crystal & symmetry & system & method & remark & result \\
\hline
the aqueous cleavage of the Si-Si bond of SiH3-SiH3 (a cluster model of silicon) by OH⁻ & - & 2 further explicit waters, etchant at 1 mol/L, associative path & DLPNO-CCSD(T)/CBS//B3LYP-D4 plus ωB97M-V/SMD solvation & this method missed its lab check & activation free energy at 25 °C (largest rise from the reactants or any earlier minimum) 42.2 kJ mol⁻¹; log10(k$_{Eyring}$/s⁻¹) per bond at 25 °C with 1 mol/L etchant 5.4 \\
non-crystalline Y$_{2}$Si$_{2}$O$_{7}$ & - & one triplet O2 molecule, lowest-energy site in one cell, centered 2.59 Å from the nearest atom of the pristine glass, shortest O–O contact 2.69 Å & r2SCAN+rVV10 & not checked against measurements; a learned potential made the glass; the search can miss sites where the gas takes an electron or reacts & incorporation energy E$_{inc}$ (free-gas reference, negative means bound) 0.00 eV; zero-point energy correction to the solution energy 0.04 eV \\
Ta$_{2}$AlC & P6$_{3}$/mmc, No. 194 & calcium diffusion via vacancies, initial configuration Ca on Al site plus V(Al), ground-state pair has Ca shifted to the Ta site & r²SCAN & this method missed its lab check; an upper bound; diffusion in real samples may be far faster & E$_{a}$ for diffusion, equilibrium c$_{v}$, vs. bulk Al 3.79 eV \\
reaction AlH3(N(CH3)3)* → AlH2(N(CH3)3)* + H* on Al/Rh-terminated RhAl(110) precovered with 3.0 PF3 per nm² & - & in-plane cell area 1.01 nm² & rev-vdW-DF2 & this method missed its lab check on clean surfaces' barriers & activation energy (E$_{a}$) relative to the adsorbed reactant state 0.05 eV; E$_{TS}$ − E(gas-phase reactant) -2.98 eV; E$_{TS}$(covered) − E$_{TS}$(clean), both relative to the gas phase 0.13 eV \\
excess Ge atom dissolved in OSG (SiCOH) with 1 methyl : 3 Si & - & charge state q = 0, lowest-energy site per supercell, averaged over supercells & r²SCAN & the glass is a bond-switching model & Bader charge of Ge 1.06 e; M$_{tot}$ 0.0 Bohr magnetons \\
aqueous cleavage of the Si-N bond of SiCl(OH)2-NHSiH3 (a cluster model of nitride with leftover Cl) by H2PO4⁻ & - & 3 added explicit waters, c(etchant) = 1 mol/L, along the associative path & LC-ωPBE-D3(BJ)/SMD//B3LYP-D4 & this method missed its lab check & ΔG$_{RC}$ relative to isolated reactants (T = 25 °C) 6.3 kJ mol⁻¹; activation free energy from the separated reactants to the first transition state (Si–O bond formation) at 25 °C 15.6 kJ mol⁻¹; free energy of intermediate 1 (adduct) at 25 °C with respect to the separated reactants 1.5 kJ mol⁻¹; Gibbs free energy change from the isolated reactants to the second transition state (hydrogen transfer) at 25 °C 24.0 kJ mol⁻¹; G$_{rel}$ of intermediate 2 (adduct, 25 °C, reference: reactants at infinite separation) -11.4 kJ mol⁻¹; ΔG‡ for Si-N bond cleavage via TS3 measured from the separated reactants at 25 °C 10.6 kJ mol⁻¹ \\
amorphous In$_{2}$O$_{3}$ (a-In$_{2}$O$_{3}$) & - & O atom (bonded to 4 In; 3.02 Å from the defect) at an O vacancy (charge 0; the missing O was bonded to 3 In; nearest metals In at 1.8 Å, In at 2.0 Å, In at 2.6 Å, In at 3.5 Å and In at 3.8 Å) & LAK on r2SCAN geometries & such values missed their lab check; a learned potential made the glass; the structure isn't a minimum in HSE06 & nuclear quadrupole coupling constant C_Q of ¹⁷O 1.22 MHz \\
ordered Hf$_{0.5}$Zr$_{0.5}$O$_{2}$ & Pc, No. 7 & hydrogen–magnesium complex (H$_{\mathrm{i}}$–Mg$_{\mathrm{Hf}}$), total spin moment of 1 μB in the 0 charge state and 0 μB in the -1 charge state, with a metastable structure in the 0 charge state & HSE06 & one charge is never the lowest (negative U) & mass-weighted atomic displacement between the relaxed 0 and -1 charge states 3.97 amu^½ Å; maximum atomic displacement between charge states 0 and -1 0.59 Å \\